[Boltzmann equation in PET-MAD, on a structure that the potential relaxed and DFT didn't] HfAl4C4 (space group P-3m1), temperature: 300 (remark: without scattering by electrons): κL along b at room temperature (BTE, MLIP) = 32.55 W m-1 K-1, lattice thermal conductivity along [001] at room temperature obtained by solving the BTE with MLIP force constants = 7.49 W m-1 K-1